Relaxed structures from a DFT study of the reaction Si-O + H2S → Si-SH + H-O of one molecule with one Si-O bond in amorphous La2Si2O7

They can include metastable forms, forms that only their symmetry keeps from distorting, and reference structures, such as a clean host or a free molecule. Many lattices were held, and may come from another functional. Learned potentials proposed many of the starting structures, and made any amorphous part.

A cell of the film with the gas or its products, at a minimum along the reaction's path (2 H, 20 La, 70 O, 1 S and 20 Si atoms), relaxed in r2SCAN+rVV10:
113
Lattice="11.6534 -0.298 -0.0912 -0.302 11.5676 0.1782 -0.0929 0.1776 11.7196" pbc="T T T"
O 10.635 2.767 -0.03
O 1.049 4.773 0.173
O 1.234 7.423 0.224
O 4.793 3.529 0.286
O 1.421 2.212 0.517
La 9.493 8.229 0.534
La 8.264 2.075 0.701
Si 0.382 3.395 0.817
O 5.628 7.739 1.108
O 10.092 10.628 1.182
O 10.824 6.015 1.284
La 3.242 7.552 1.56
O 3.447 11.443 1.618
O 6.144 1.584 1.71
Si 5.425 3.03 1.675
O 7.808 6.622 1.728
O 6.637 4.104 1.913
O 7.83 9.107 2.021
H 7.641 10.099 2.143
Si 6.748 7.822 2.289
O 8.342 0.037 2.405
O 10.716 1.21 2.42
O 0.143 3.751 2.419
H 5.319 10.441 2.423
O 3.741 5.623 2.584
Si 9.653 11.329 2.579
O 9.047 3.093 2.844
Si 10.954 6.445 2.868
O 10.24 7.909 2.924
O 4.444 3.052 2.987
O 2.547 9.352 2.974
Si 2.782 10.967 3.011
Si 10.569 2.682 3.138
O 1.257 11.534 3.155
O 0.842 6.925 3.45
S 5.486 9.585 3.456
Si 4.047 4.521 3.699
La 7.826 5.042 3.691
O 10.265 5.364 3.836
O 6.717 7.296 3.85
O 10.124 10.509 3.882
O 3.868 0.092 4.073
La 6.288 0.842 4.051
La 0.439 9.456 4.099
O 2.716 4.039 4.54
La 1.81 1.66 4.555
O 11.094 2.626 4.677
O 5.253 4.928 4.704
La 8.515 9.009 4.697
La 0.773 5.155 5.16
O 7.069 2.547 5.567
O 7.94 11.277 5.595
O 8.236 6.83 5.782
O 10.547 8.473 5.793
O 0.931 10.939 5.96
O 3.351 1.685 6.135
O 8.73 4.368 6.115
La 5.726 6.925 6.238
O 1.24 7.643 6.321
O 3.362 6.12 6.414
O 5.557 11.325 6.376
La 9.58 1.488 6.553
O 10.749 5.998 6.574
O 3.699 8.699 6.562
Si 9.094 5.849 6.718
Si 7.381 3.573 6.799
Si 11.356 7.524 6.782
O 0.524 1.474 6.931
La 4.007 3.714 6.927
Si 6.989 10.813 6.854
Si 2.753 7.487 6.986
La 3.367 11.076 6.966
O 1.545 3.876 7.119
O 6.274 4.686 7.143
O 7.2 9.21 7.059
Si 0.192 11.368 7.366
O 10.274 10.863 7.569
Si 0.655 2.811 7.933
O 10.778 3.024 7.918
O 7.887 0.118 7.95
O 8.09 2.829 8.026
O 8.791 6.114 8.263
O 11.289 8.01 8.274
O 1.249 10.915 8.506
O 2.577 7.373 8.648
O 5.189 7.154 8.657
O 4.508 2.1 8.751
La 9.018 8.649 8.845
O 3.63 4.919 9.131
O 4.688 10.916 9.063
O 1.125 2.314 9.386
Si 3.863 6.493 9.36
Si 7.908 0.241 9.609
Si 5.041 0.823 9.558
La 9.557 4.202 9.613
La 1.073 9.092 10.064
O 6.559 1.005 10.178
O 9.145 1.072 10.212
O 7.581 10.26 10.246
O 10.81 6.159 10.444
La 5.592 8.932 10.395
O 10.547 9.469 10.482
La 2.979 3.162 10.605
O 7.71 7.659 10.665
O 3.973 0.801 10.82
La 11.409 0.429 10.948
O 4.031 6.872 10.923
O 7.861 4.072 11.084
O 3.555 9.672 11.497
O 1.399 11.056 11.518
La 6.429 5.731 11.657
Si 0.108 6.364 11.805
Si 2.973 11.144 11.843

A cell of the film with the gas or its products, at a minimum along the reaction's path (2 H, 20 La, 70 O, 1 S and 20 Si atoms), relaxed in r2SCAN+rVV10:
113
Lattice="11.6534 -0.298 -0.0912 -0.302 11.5676 0.1782 -0.0929 0.1776 11.7196" pbc="T T T"
La 6.527 5.576 0.068
O 0.988 2.32 0.161
O 1.07 7.502 0.232
Si 3.071 10.768 0.166
O 4.876 3.603 0.376
La 8.286 2.075 0.63
Si 0.146 3.587 0.648
La 9.25 8.65 0.707
O 10.017 11.024 1.107
O 10.616 6.068 1.186
O 5.447 7.994 1.289
La 3.104 7.372 1.547
H 2.06 0.906 1.551
O 6.147 1.499 1.656
Si 5.596 3.009 1.684
O 3.667 10.711 1.664
O 6.939 3.941 1.784
S 2.758 1.993 1.896
O 7.481 6.625 2.147
O 0.142 3.879 2.277
O 7.632 9.229 2.284
H 3.768 1.293 2.436
Si 10.098 -0.057 2.468
O 3.752 5.482 2.519
Si 6.576 7.982 2.465
O 8.565 0.415 2.669
O 11.105 1.23 2.718
Si 10.908 6.466 2.756
O 9.198 3.058 2.861
O 10.265 7.961 2.868
O 4.879 3.143 3.15
Si 10.735 2.771 3.161
O 0.84 6.914 3.242
Si 3.236 10.463 3.219
O 2.88 8.89 3.373
O 1.787 11.189 3.504
Si 4.21 4.555 3.741
La 7.895 4.851 3.721
O 10.29 5.417 3.801
O 10.292 10.449 3.754
La 6.583 0.759 3.994
O 6.202 8.052 4.052
La 0.56 9.337 4.165
O 4.304 11.118 4.204
O 2.916 4.008 4.598
O 5.407 5.199 4.622
La 8.575 9.014 4.572
La 1.712 1.573 4.659
O 11.299 2.858 4.691
La 0.924 5.226 5.061
O 7.178 2.558 5.47
O 8.218 6.752 5.494
O 8.092 11.171 5.697
O 10.577 8.445 5.758
O 3.409 1.584 6.056
O 0.952 10.869 6.107
O 8.749 4.368 6.176
La 5.736 7.025 6.219
O 1.257 7.596 6.348
O 5.702 11.276 6.447
O 3.386 6.093 6.453
Si 9.071 5.917 6.582
O 10.735 5.998 6.563
La 9.595 1.455 6.679
O 3.684 8.681 6.698
Si 7.377 3.537 6.763
Si 11.358 7.514 6.787
O 0.521 1.485 6.922
Si 7.101 10.704 6.933
La 3.974 3.655 7.016
O 1.503 3.904 7.018
La 3.514 11.048 7.029
O 6.216 4.578 7.112
Si 2.759 7.435 7.068
O 7.278 9.109 7.163
Si 0.245 11.386 7.486
O 10.342 10.932 7.797
Si 0.699 2.842 7.917
O 7.965 0.004 8.048
O 8.06 2.752 7.984
O 10.813 2.946 8.107
O 8.656 6.297 8.082
O 11.308 8.071 8.253
O 2.561 7.281 8.721
O 1.278 11.033 8.68
O 5.182 7.123 8.754
O 4.474 2.01 8.868
La 9.036 8.551 8.994
O 4.758 10.874 9.141
O 1.395 2.315 9.248
O 3.624 4.847 9.184
Si 3.871 6.421 9.432
La 9.39 4.332 9.525
Si 7.927 0.183 9.692
Si 5.059 0.758 9.682
La 1.076 9.085 10.09
O 6.592 0.981 10.243
O 9.16 1.071 10.208
O 10.66 6.317 10.307
O 7.603 10.23 10.426
La 5.55 8.891 10.482
La 11.432 0.364 10.616
O 10.539 9.515 10.577
La 3.023 3.116 10.72
O 7.687 4.108 10.903
O 7.68 7.643 10.862
O 4.041 0.661 10.993
O 4.043 6.755 11.011
O 3.332 9.512 11.202
O 10.229 3.321 11.668
O 0.795 5.1 11.744
Si -0.101 6.495 11.709
O 1.384 11.101 11.745

A cell of the film with the gas or its products, at a minimum along the reaction's path (2 H, 20 La, 70 O, 1 S and 20 Si atoms), relaxed in r2SCAN+rVV10:
113
Lattice="11.6534 -0.298 -0.0912 -0.302 11.5676 0.1782 -0.0929 0.1776 11.7196" pbc="T T T"
O 10.269 3.133 -0.001
O 0.889 2.229 0.132
La 6.457 5.502 0.133
O 1.124 7.427 0.216
O 4.917 3.568 0.258
La 8.218 2.132 0.62
Si 0.112 3.513 0.676
La 9.24 8.625 0.727
O 9.883 11.031 1.091
O 10.642 6.044 1.191
O 5.412 8.004 1.329
H 5.2 0.654 1.412
H 2.615 1.274 1.387
O 5.861 1.36 1.628
La 3.112 7.294 1.568
O 3.723 10.972 1.62
Si 5.288 2.951 1.727
O 6.819 3.699 1.771
S 2.956 2.426 1.969
O 7.365 6.529 2.216
O 0.101 3.841 2.296
O 7.628 9.146 2.303
Si 9.966 -0.053 2.454
O 4.037 5.404 2.47
Si 6.531 7.94 2.513
O 8.427 0.419 2.675
O 10.989 1.214 2.72
Si 10.904 6.433 2.772
O 9.142 3.058 2.881
O 10.262 7.93 2.866
Si 3.182 10.605 3.136
Si 10.68 2.758 3.18
O 2.823 9.022 3.168
O 0.841 6.887 3.264
O 5.133 3.173 3.399
O 1.719 11.304 3.368
La 7.791 4.764 3.743
O 10.192 10.427 3.703
Si 4.319 4.581 3.825
O 10.262 5.388 3.805
La 6.513 0.805 4.149
O 6.16 8.071 4.094
La 0.525 9.403 4.09
O 4.221 11.177 4.201
La 1.784 1.637 4.562
O 2.945 4.116 4.588
La 8.546 8.999 4.59
O 11.262 2.838 4.703
O 5.427 5.28 4.766
La 0.874 5.213 5.098
O 8.2 6.742 5.5
O 7.167 2.533 5.604
O 10.598 8.463 5.717
O 8.074 11.185 5.718
O 3.442 1.62 6.014
O 0.946 10.884 6.034
O 8.737 4.36 6.197
La 5.748 7.066 6.309
O 1.257 7.595 6.361
O 5.681 11.21 6.445
O 3.409 6.121 6.521
Si 9.062 5.915 6.582
O 10.723 6.02 6.556
La 9.607 1.467 6.695
O 3.664 8.714 6.719
Si 11.355 7.54 6.769
O 0.545 1.483 6.884
Si 7.386 3.551 6.863
La 3.985 3.682 7.041
O 1.511 3.902 7.021
Si 7.1 10.702 6.958
La 3.469 11.081 7.043
Si 2.751 7.461 7.096
O 6.227 4.585 7.217
O 7.305 9.113 7.202
Si 0.248 11.384 7.43
O 10.347 10.948 7.768
Si 0.724 2.812 7.904
O 7.921 0.043 8.057
O 8.106 2.782 8.069
O 10.845 2.928 8.125
O 8.654 6.287 8.089
O 11.281 8.087 8.241
O 1.29 10.978 8.606
O 4.496 2.012 8.803
O 5.166 7.143 8.81
O 2.546 7.315 8.754
La 9.019 8.511 9.03
O 1.429 2.264 9.221
O 3.58 4.87 9.206
O 4.735 10.871 9.152
Si 3.843 6.437 9.463
La 9.421 4.329 9.55
Si 7.899 0.193 9.704
Si 5.034 0.774 9.655
La 1.06 9.073 10.1
O 9.124 1.091 10.212
O 6.554 0.971 10.281
O 10.69 6.304 10.311
O 7.594 10.232 10.416
La 5.553 8.886 10.536
La 11.373 0.342 10.632
O 10.532 9.479 10.599
La 2.919 3.169 10.749
O 3.971 0.706 10.935
O 7.701 4.144 10.926
O 7.65 7.638 10.913
O 4.009 6.748 11.05
O 3.341 9.521 11.288
O 0.777 5.017 11.745
Si -0.077 6.446 11.716
O 1.356 11.075 11.734
Si 2.947 10.983 11.86

A cell of the film after the reaction (2 H, 20 La, 70 O, 1 S and 20 Si atoms), relaxed in r2SCAN+rVV10:
113
Lattice="11.6534 -0.298 -0.0912 -0.302 11.5676 0.1782 -0.0929 0.1776 11.7196" pbc="T T T"
O 10.282 3.123 -0.013
O 0.936 2.278 0.122
La 6.462 5.494 0.143
O 1.077 7.467 0.229
Si 3.037 10.818 0.166
O 4.879 3.616 0.302
La 8.231 2.125 0.63
Si 0.124 3.54 0.653
La 9.241 8.638 0.733
O 9.873 11.048 1.104
O 10.62 6.036 1.209
O 5.404 7.987 1.343
H 5.246 0.651 1.404
O 5.899 1.36 1.625
La 3.094 7.296 1.557
O 3.716 11.004 1.644
Si 5.287 2.945 1.743
O 6.826 3.691 1.767
S 3.066 2.194 1.892
H 2.71 3.492 1.958
O 7.349 6.514 2.243
O 0.152 3.825 2.284
O 7.621 9.136 2.305
Si 9.972 -0.05 2.475
O 3.969 5.397 2.496
Si 6.522 7.931 2.526
O 8.437 0.428 2.707
O 11.005 1.21 2.737
O 9.178 3.074 2.846
Si 10.896 6.425 2.786
O 10.254 7.922 2.881
Si 3.17 10.599 3.147
Si 10.709 2.765 3.17
O 2.83 9.013 3.163
O 0.835 6.88 3.27
O 5.165 3.185 3.419
O 1.7 11.276 3.376
La 7.788 4.74 3.748
O 10.195 10.418 3.71
Si 4.306 4.57 3.835
O 10.265 5.376 3.821
O 6.157 8.08 4.108
La 0.524 9.384 4.101
La 6.514 0.784 4.16
O 4.195 11.179 4.225
La 1.788 1.621 4.541
O 2.936 4.076 4.592
La 8.546 8.983 4.594
O 11.289 2.849 4.692
O 5.405 5.29 4.77
La 0.884 5.216 5.121
O 8.196 6.725 5.498
O 7.189 2.517 5.593
O 10.591 8.457 5.735
O 8.072 11.162 5.723
O 3.433 1.61 6.015
O 0.951 10.878 6.025
O 8.741 4.347 6.206
La 5.743 7.059 6.315
O 1.251 7.596 6.373
O 3.385 6.102 6.518
O 5.686 11.201 6.455
Si 9.058 5.905 6.585
O 10.72 6.015 6.57
La 9.607 1.443 6.697
O 3.667 8.692 6.725
Si 11.349 7.535 6.786
O 0.545 1.48 6.867
Si 7.391 3.531 6.86
La 3.979 3.669 7.035
O 1.511 3.902 7.045
Si 7.102 10.68 6.966
La 3.466 11.065 7.027
Si 2.745 7.446 7.105
O 6.224 4.558 7.205
O 7.303 9.091 7.21
Si 0.256 11.382 7.421
O 10.357 10.941 7.76
Si 0.715 2.799 7.903
O 7.936 0.014 8.064
O 8.1 2.758 8.068
O 10.836 2.915 8.122
O 8.642 6.278 8.09
O 11.281 8.077 8.259
O 1.309 10.972 8.586
O 4.494 1.97 8.794
O 5.165 7.124 8.814
O 2.544 7.296 8.762
La 9.021 8.493 9.05
O 4.74 10.831 9.145
O 1.407 2.227 9.217
O 3.596 4.846 9.216
La 9.409 4.319 9.543
Si 3.843 6.417 9.47
Si 5.047 0.733 9.641
Si 7.911 0.173 9.71
La 1.065 9.099 10.105
O 9.129 1.08 10.215
O 6.56 0.949 10.268
O 10.638 6.321 10.33
O 7.599 10.217 10.434
La 5.544 8.869 10.549
O 10.534 9.498 10.606
La 11.38 0.369 10.665
La 2.965 3.073 10.713
O 4.002 0.68 10.932
O 7.697 4.124 10.924
O 7.646 7.631 10.931
O 4.004 6.752 11.052
O 3.339 9.523 11.335
O 0.766 5.062 11.745
Si -0.111 6.474 11.723
O 1.358 11.089 11.716

A cell of the film after the reaction (2 H, 20 La, 70 O, 1 S and 20 Si atoms), relaxed in r2SCAN+rVV10:
113
Lattice="11.8269 -0.1896 -0.4347 -0.1991 11.0832 0.3887 -0.4164 0.3654 11.9932" pbc="T T T"
Si 11.707 4.99 -0.224
La 5.857 4.25 0.194
O 10.525 5.725 0.574
O 3.538 3.733 0.84
O 0.707 3.931 0.863
O 4.832 6.485 1.027
La 11.552 1.101 1.282
La 7.725 9.93 1.318
Si 2.165 3.89 1.668
O 9.84 8.274 1.731
O 1.656 0.047 1.784
O 8.626 0.952 1.825
O 6.409 2.545 1.786
La 4.031 1.227 1.921
O 7.054 7.68 1.959
O 1.023 8.459 2.177
La 8.823 6.065 2.295
Si 5.773 6.793 2.343
O 1.986 2.411 2.351
Si 7.817 2.15 2.543
O 8.924 3.455 2.66
O 3.363 9.726 2.737
O 5.83 10.234 2.723
O 6.28 5.313 2.764
O 2.085 4.973 2.869
Si 1.704 9.737 2.92
O 10.918 10.362 3.086
O 11.394 2.406 3.232
Si 10.069 8.966 3.187
O 4.838 7.639 3.344
Si 4.743 9.259 3.448
O 10.822 5.074 3.456
Si 10.305 3.524 3.636
O 8.577 9.428 3.626
La 0.978 6.804 3.868
O 7.402 1.88 4.101
O 4.165 2.078 4.106
O 10.819 7.95 4.226
O 1.509 9.588 4.539
La 1.985 3.045 4.655
O 8.424 6.252 4.746
La 5.852 3.875 4.755
O 4.832 9.621 5.006
La 7.101 10.585 5.047
O 9.939 3.407 5.196
H 4.27 1.228 5.444
O 3.647 4.559 5.477
La 11.139 10.25 5.624
O 2.73 7.107 5.681
O 1.117 5.13 5.86
Si 7.574 6.786 6.027
La 10.444 5.539 6.106
O 6.1 6.063 6.094
Si 2.648 5.592 6.249
O 4.304 0.635 6.292
O 7.342 8.392 6.255
O 9.044 10.837 6.277
La 3 9.362 6.426
O 11.558 1.209 6.557
O 7.476 3.665 6.633
O 6.921 0.795 6.949
La 9.213 1.891 6.877
O 2.176 2.327 6.895
O 8.527 6.372 7.34
O 10.567 8.815 7.352
Si 5.399 0.979 7.463
O 5.265 2.708 7.532
O 1.395 10.729 7.489
Si 1.22 1.181 7.554
O 3.05 5.483 7.844
Si 6.638 3.505 7.979
O 10.309 3.927 8.044
La 5.125 6.816 8.107
La 8.395 9.321 8.245
S 5.44 9.692 8.318
O -0.097 6.759 8.404
O 2.923 8.322 8.539
Si 11.129 7.939 8.578
O 9.618 0.201 8.796
O 6.253 4.821 8.817
La 3.037 3.252 8.862
O 4.65 0.895 9.015
O 7.602 2.585 9.007
O 1.639 1.268 9.127
Si 11.309 3.654 9.286
O 7.028 7.539 9.466
O 1.032 4.261 9.604
La 8.485 5.567 9.637
O 9.868 7.679 9.603
H 5.145 9.488 9.613
O 11.177 2.124 9.82
La 1.835 6.668 9.8
O 0.405 8.877 9.964
La 2.39 10.204 10.024
Si 10.24 0.82 10.128
O 10.599 4.604 10.466
O 4.285 6.365 10.515
Si 4.923 1.332 10.607
Si 7.668 2.29 10.649
O 4.624 2.919 10.653
O 6.518 1.135 10.988
O 9.033 1.509 11.049
Si 7.03 7.915 11.064
O 7.533 3.721 11.322
O 8.102 9.085 11.331
O 2.862 8.404 11.439
O 5.538 8.581 11.407
O 3.934 0.461 11.497
Si 4.221 7.605 11.589
O 10.771 10.939 11.583
O 7.261 6.46 11.762
O 0.47 6.704 11.756
La 10.836 8.521 11.784

A cell of the film with the gas or its products, at a minimum along the reaction's path (2 H, 20 La, 70 O, 1 S and 20 Si atoms), relaxed in r2SCAN+rVV10:
113
Lattice="11.6534 -0.298 -0.0912 -0.302 11.5676 0.1782 -0.0929 0.1776 11.7196" pbc="T T T"
O 10.344 2.389 0.051
La 6.494 5.557 0.132
Si 3.029 10.866 0.155
O 1.23 2.328 0.297
O 4.863 3.369 0.255
Si 0.066 3.386 0.596
La 8.109 1.971 0.695
La 9.161 8.646 0.748
S 2.594 4.881 0.841
O 10.553 6.181 1.225
O 9.909 10.962 1.226
O 5.435 8.062 1.355
H 1.498 5.1 1.586
La 3.116 7.586 1.619
O 3.638 11.107 1.625
Si 5.387 2.961 1.721
H 3.049 3.99 1.736
O 6.013 1.495 1.879
O 6.644 3.975 1.972
O 7.487 6.655 2.149
O 0.022 3.913 2.164
O 7.594 9.254 2.394
Si 6.557 7.985 2.526
Si 10.007 -0.018 2.554
O 8.476 0.48 2.716
O 11.008 1.278 2.752
O 9.122 3.142 2.845
Si 10.896 6.562 2.786
O 4.284 3.249 2.894
O 10.248 8.058 2.895
O 3.962 6.01 3.018
Si 10.664 2.837 3.134
Si 3.055 10.84 3.112
O 0.831 7.007 3.239
O 2.744 9.246 3.244
O 1.575 11.524 3.243
Si 4.134 4.65 3.827
La 7.849 4.895 3.753
O 10.273 5.504 3.817
O 10.192 10.535 3.881
La 6.518 0.698 4.109
O 6.212 7.952 4.118
La 0.508 9.521 4.124
O 4.002 11.434 4.253
La 1.778 1.744 4.537
O 11.307 2.971 4.625
O 2.764 4.146 4.591
La 8.58 8.963 4.647
O 5.416 4.776 4.8
La 0.84 5.315 5.152
O 8.209 6.715 5.598
O 7.131 2.412 5.669
O 8.052 11.105 5.717
O 10.63 8.464 5.75
O 3.393 1.701 6.02
O 0.976 10.978 5.987
O 8.719 4.301 6.15
La 5.747 7.009 6.301
O 5.646 10.992 6.343
O 1.252 7.593 6.413
O 3.417 6.136 6.48
Si 9.054 5.827 6.649
O 10.705 6.019 6.61
La 9.545 1.401 6.721
O 3.657 8.725 6.697
O 0.529 1.545 6.845
Si 11.352 7.536 6.816
Si 7.373 3.507 6.862
La 4.02 3.717 6.943
Si 7.066 10.586 6.931
La 3.444 11.102 6.95
O 1.535 3.956 7.109
Si 2.768 7.47 7.101
O 6.259 4.589 7.232
O 7.325 9.011 7.207
Si 0.261 11.444 7.394
O 10.361 10.958 7.691
Si 0.643 2.869 7.882
O 7.828 -0.023 8.012
O 10.761 3.038 7.965
O 8.082 2.785 8.108
O 8.643 6.105 8.167
O 11.279 8.056 8.296
O 1.322 10.995 8.534
O 4.51 1.938 8.708
O 5.197 7.143 8.688
O 2.59 7.305 8.756
La 9.007 8.367 9.117
O 4.725 10.813 9.071
O 3.674 4.863 9.205
O 1.158 2.274 9.278
Si 3.914 6.44 9.423
Si 5.046 0.705 9.578
La 9.439 4.211 9.626
Si 7.887 0.117 9.653
O 9.114 1.019 10.099
La 1.041 9.158 10.113
O 6.544 0.895 10.244
O 10.235 6.586 10.385
O 7.601 10.176 10.409
La 2.99 2.985 10.517
La 5.506 8.903 10.485
O 10.519 9.525 10.657
La 11.321 0.41 10.825
O 3.975 0.674 10.842
O 7.515 7.616 10.932
O 4.181 6.841 10.978
O 7.832 4.111 11.155
O -0.048 4.918 11.345
O 3.322 9.549 11.36
Si 11.281 6.22 11.53
O 0.974 7.404 11.746
O 1.348 11.11 11.678

A cell of the film with the gas or its products, at a minimum along the reaction's path (2 H, 20 La, 70 O, 1 S and 20 Si atoms), relaxed in r2SCAN+rVV10:
113
Lattice="11.6534 -0.298 -0.0912 -0.302 11.5676 0.1782 -0.0929 0.1776 11.7196" pbc="T T T"
O 10.34 2.405 -0.013
O 5.15 3.172 0.118
La 6.505 5.562 0.11
Si 3.098 10.832 0.218
O 1.248 2.417 0.252
Si 0.05 3.434 0.542
S 2.957 4.983 0.707
La 9.102 8.691 0.717
La 8.083 2.104 0.773
O 10.471 6.246 1.221
O 9.906 11.005 1.213
O 5.313 7.857 1.457
H 2.023 4.548 1.57
Si 5.398 2.998 1.695
O 3.647 11.017 1.722
La 2.979 7.653 1.826
O 6.698 3.974 1.938
O 5.963 1.547 2.067
O 0.074 3.977 2.094
O 7.516 6.684 2.139
O 7.473 9.286 2.322
Si 10.011 0.039 2.544
Si 6.527 7.963 2.529
O 4.174 3.527 2.611
O 8.479 0.538 2.7
O 11.036 1.318 2.724
O 9.207 3.193 2.807
Si 10.834 6.639 2.776
O 10.134 8.109 2.904
Si 10.757 2.894 3.1
O 0.763 7.209 3.158
Si 3.017 10.896 3.213
O 1.514 11.531 3.25
O 3.19 5.965 3.433
O 2.768 9.301 3.466
La 7.895 4.916 3.718
Si 4.037 4.648 3.829
O 10.327 5.531 3.801
O 10.155 10.586 3.883
La 6.539 0.645 4.148
O 6.21 7.972 4.125
La 0.444 9.557 4.15
O 4.189 0.066 4.159
O 11.484 3.057 4.537
O 5.467 4.987 4.476
La 8.56 8.961 4.634
La 1.74 1.676 4.686
O 2.968 3.821 4.765
La 1.104 5.363 4.965
O 8.247 6.696 5.534
O 7.096 2.367 5.693
O 10.606 8.429 5.776
O 8.042 11.073 5.774
O 8.717 4.281 6.127
O 0.953 10.928 6.052
O 3.229 1.573 6.338
La 5.752 6.956 6.261
O 1.284 7.58 6.348
O 5.605 10.85 6.3
O 3.39 6.049 6.471
O 10.764 5.955 6.542
Si 9.11 5.811 6.579
O 3.701 8.643 6.699
Si 7.353 3.519 6.821
Si 11.384 7.471 6.785
O 0.384 1.483 6.917
Si 7.021 10.496 6.928
La 9.47 1.306 7.024
O 1.474 3.924 7.006
La 3.432 11.017 7.039
La 3.949 3.61 7.068
O 6.192 4.596 7.051
Si 2.776 7.409 7.076
O 7.329 8.936 7.21
Si 0.216 11.381 7.449
O 10.336 10.777 7.745
Si 0.64 2.868 7.875
O 7.998 2.879 8.147
O 10.769 3.025 8.07
O 8.697 6.143 8.094
O 7.39 11.443 8.22
O 11.364 7.975 8.28
O 5.208 7.071 8.648
O 1.294 10.992 8.598
O 2.588 7.255 8.73
O 4.644 1.934 8.83
La 9.099 8.412 9.056
O 4.796 10.803 9.144
O 1.303 2.31 9.221
O 3.653 4.812 9.229
Si 3.918 6.393 9.381
La 9.455 4.31 9.586
Si 7.963 0.052 9.659
Si 5.173 0.688 9.673
O 9.292 0.921 9.748
La 1.077 9.156 10.127
O 6.69 0.873 10.325
O 10.221 6.643 10.384
La 5.503 8.844 10.463
O 7.689 10.146 10.479
La 3.084 2.899 10.593
O 10.582 9.536 10.666
La 11.379 0.415 10.842
O 4.181 6.83 10.921
O 7.484 7.616 10.912
O 4.131 0.616 10.958
O 7.918 4.194 11.174
O -0.026 4.996 11.348
O 3.342 9.505 11.422
Si 11.235 6.278 11.558
H 2.005 5.893 11.694
O 1.431 11.166 11.684
O 0.926 7.464 11.806

A cell of the film with the gas or its products, at a minimum along the reaction's path (2 H, 20 La, 70 O, 1 S and 20 Si atoms), relaxed in r2SCAN+rVV10:
113
Lattice="11.6534 -0.298 -0.0912 -0.302 11.5676 0.1782 -0.0929 0.1776 11.7196" pbc="T T T"
O 10.524 2.609 0.003
La 6.387 5.582 0.225
Si 2.871 10.976 0.156
O 4.855 3.456 0.371
La 9.08 8.625 0.704
La 8.277 2.113 0.782
O 9.741 10.972 1.057
S 1.85 4.183 1.2
O 10.812 5.716 1.3
O 5.368 8.091 1.436
La 3.021 7.451 1.541
O 3.453 11.472 1.575
H 2.411 3.05 1.669
O 6.158 1.479 1.774
Si 5.47 2.926 1.758
O 6.721 3.961 2.013
O 7.458 6.698 2.174
Si 10.009 -0.052 2.404
O 10.991 1.285 2.408
O 7.572 9.278 2.426
O 3.969 5.677 2.607
Si 6.52 8.023 2.573
O 10.361 8.029 2.628
H 0.528 3.983 2.651
Si 10.983 6.53 2.72
O 8.53 0.488 2.754
O 9.181 3.205 2.852
O 4.475 3.058 3.041
O 2.704 9.33 2.953
Si 3.121 10.911 3.067
O 0.926 7.07 3.159
O 2.02 0.047 3.358
Si 10.466 2.465 3.429
O 0.189 3.724 3.544
Si 4.2 4.56 3.737
O 10.259 10.476 3.669
La 7.907 4.962 3.767
O 10.315 5.684 3.901
La 6.59 0.771 4.095
La 0.559 9.583 4.084
O 4.268 11.197 4.138
O 6.203 7.981 4.168
O 2.865 4.16 4.605
La 8.599 9.027 4.63
O 5.425 4.971 4.715
La 1.567 1.836 4.797
O 10.478 1.83 4.891
La 1.04 5.569 5.073
O 7.091 2.559 5.609
O 8.251 6.782 5.6
O 10.649 8.544 5.72
O 8.178 11.124 5.813
O 3.451 1.688 5.949
O 0.864 11.01 6.1
O 8.826 4.36 6.161
O 0.604 3.798 6.321
La 5.798 7.055 6.336
O 5.732 11.099 6.363
O 3.295 6.106 6.495
O 1.286 7.777 6.455
Si 9.139 5.901 6.62
O 10.781 6.107 6.603
O 3.754 8.668 6.623
Si 7.438 3.59 6.808
Si 11.361 7.64 6.821
La 3.503 11.064 6.814
La 4.117 3.713 6.886
La 9.642 1.375 6.952
Si 7.121 10.62 6.964
Si 2.792 7.502 7.119
O 6.335 4.697 7.165
O 7.357 9.033 7.186
O 0.804 1.525 7.252
Si 0.392 11.44 7.606
Si 0.722 3.107 7.771
O 7.834 -0.048 8.11
O 8.098 2.863 8.082
O 8.709 6.178 8.144
O 10.538 11.026 8.112
O 11.226 8.097 8.32
O 2.11 3.555 8.399
O 10.988 2.853 8.51
O 4.622 1.927 8.631
O 1.55 10.888 8.589
O 2.645 7.322 8.767
O 5.251 7.436 8.771
O 4.64 10.746 8.996
La 8.938 8.384 9.142
O 4.172 5.01 9.196
Si 4.041 6.581 9.443
Si 4.95 0.627 9.508
La 9.328 4.299 9.612
Si 7.799 0.136 9.75
O 8.934 1.159 10.206
La 1.033 9.153 10.151
O 6.385 0.75 10.304
La 3.313 3.157 10.362
O 7.646 10.201 10.501
La 11.117 0.278 10.638
O 10.054 6.724 10.638
O 10.491 9.494 10.648
O 3.786 0.685 10.683
La 5.468 9.035 10.658
O 1.088 2.438 10.82
O 0.054 5.071 10.838
O 4.095 6.91 11.04
O 7.381 7.644 10.969
O 7.794 4.181 11.182
Si 11.282 6.195 11.51
O 3.233 9.634 11.495
Si 0.257 3.593 11.55
O 0.947 7.406 11.75
O 1.184 11.137 11.692
